DFT results

r2SCAN with a full core hole gives an O atom (neighbours Zn at 1.87 Å (which has 3 O), In at 2.09 Å (5 O), In at 2.10 Å (5 O)) in underdense amorphous InGaZnO4 of density 4.75 g/cm³ (defect-free quenched configuration #4, spectral broadening 1 eV, measured ZnO peak used as the energy calibration standard) (remark: such values missed their lab check; a learned potential made the glass) an onset of the O K-edge absorption (where the cross-section reaches 0.25 Mb) of 531.15 eV, a centroid of the O K-edge absorption (over 528 to 548 eV) of 538.41 eV, a peak energy of the O K-edge absorption (1st of 4 peaks) of 532.2 eV, a peak energy of the O K-edge absorption (2nd of 4 peaks) of 534.5 eV, a peak energy of the O K-edge absorption (3rd of 4 peaks) of 539.4 eV and a peak energy of the O K-edge absorption (4th of 4 peaks) of 541.2 eV.